Simulation summary

hexagonal Pb2 W1 [P6$_{2}$22] by DFT-r2SCAN (remark: without LO-TO splitting) => highest-frequency Γ mode without LO–TO splitting 154 cm-1
Zn2Cl3Br [P-6m2] by PBEsol+D3(BJ) (remark: without LO-TO splitting) => highest-frequency Γ mode without LO–TO splitting 297 cm-1
orthorhombic Ge1 O4 Ti1 [Cmmm] by MACE-MPA-0 (machine-learned potential) (remark: without LO-TO splitting) => highest-frequency Γ mode without LO–TO splitting 773 cm-1
trigonal Al1 As6 Ga2 In3 [P3m1] by DFT-r2SCAN (remark: without LO-TO splitting) => highest-frequency Γ mode without LO–TO splitting 360 cm-1
FeBr3 [R-3], +2.4% biaxial strain in the (0001) plane by rVV10 (remark: without LO-TO splitting) => highest-frequency Γ mode without LO–TO splitting 200 cm-1
α-Co, (0001) plane strained biaxially by -1.5% by MEAM (force field) (remark: without LO-TO splitting) => highest-frequency Γ mode without LO–TO splitting 269 cm-1
MgCoO3 [Pm-3m] by PET-OMat-S (machine-learned potential) (remark: without LO-TO splitting) => highest-frequency Γ mode without LO–TO splitting 622 cm-1
cubic In4 P1 Sb3 [P-43m] by DFT-PBEsol (remark: without LO-TO splitting) => highest-frequency Γ mode without LO–TO splitting 274 cm-1